DFT results

ordered Hf0.25Ti0.75O2 (C2/m, No. 12), -1.5% uniaxial strain along [001] by HSE06 → calculated smallest direct gap 3.425 eV
ordered KBr0.5I0.5 (P4/mmm, No. 123) by PBE → formation enthalpy -1.63 eV/atom
α-quartz SiO2, -1.5% uniaxial strain along [1-100] by Tersoff (force field) → E_strained − E_unstrained 0.762 meV atom⁻¹, uniaxial stress (tension positive) -1.166 GPa
MnGeO4 (Cmmm, No. 65), on the lattice of MnSnO4 by LDA (remark: doubtful) → mean density of states in a window of roughly ±0.2 eV centred on E_F 0.073 states/eV per atom, spin polarization near the Fermi level 69.55 %